LiNiUS$_{3}$ (space group P2$_{1}$/m) was studied in r²SCAN, where its Ni atomic magnetic moment μ(Ni) equals -0.80 Bohr magnetons and its U atomic magnetic moment μ(U) equals 1.90 Bohr magnetons. GdAg$_{2}$ (space group I4/mmm) was studied in r²SCAN, where its unscreened Drude plasma energy equals 4.00 eV, its lowest plasmon excitation energy equals 10.52 eV, its Q$_{LSP}$ (−ε′/ε″) at 633 nm equals 0.00, its solar absorptivity of the opaque material equals 47 %, its luminous transmittance of a 10 nm thick film equals 26 % and its mean interband ε″ (800–2500 nm) equals 18.